Simulation summary

AgCuLi2Te4 (Pnma, #62) (NM calculation) was studied in r2SCAN+rVV10, where its theoretical band gap equals 0.66 eV. AsClHg2 (Pmma, #51) was studied in r2SCAN+rVV10, where its theoretical band gap equals 0.73 eV. Within HSE06, Li2SO4·H2O (P21, #4) is found to have a theoretical band gap of 7.70 eV. Within HSE06, KCuMnSe2 (I-4m2) is found to have a theoretical band gap of 2.56 eV. Within vdW-DF3-opt2, H3LiN4W2 (R3m, #160) is found to have a theoretical band gap of 0.99 eV. Within HSE06, Al3PS3 (Pmm2, #25) is found to have a theoretical band gap of 2.58 eV. Within r2SCAN+rVV10, tin(II) chloride fluoride (SnClF) (P212121, #19) is found to have a theoretical band gap of 3.37 eV. Bi2K2O12Ta2W (R-3, #148) was studied in HSE06, where its theoretical band gap equals 3.69 eV.